{"compound": "Al4C2Ge", "space_group": "R3m, #160", "method": "LDA", "mean atomic volume [Å³ per atom]": 14}